formula & symmetry & functional & volume per atom [Å^3/atom] \\
\hline
Cd2ZnSe2S & Cmc2_1 & r2SCAN+rVV10 & 25.0 \\